[HSE06] Sc2ZnIn (space group P4/mmm): calculated band gap = 0.00 eV